Computed values

tetragonal SrGa2Bi in P4/mmm, no. 123 by HSE06 -> formation energy from the elements -0.32 eV per atom
tetragonal YRhNiB2C in I-4m2, no. 119 by LAK -> formation energy from the elements -0.61 eV per atom
hexagonal LuTaN2 in P6_3/mmc, no. 194 by TPSS (remark: doubtful: it includes the strain energy of another functional's geometry) -> formation energy from the elements -1.63 eV per atom
trigonal RbRhTe2 in P-3m1, no. 164 by PET-MAD-S 1.6 (machine-learned potential) -> formation energy from the elements -0.74 eV per atom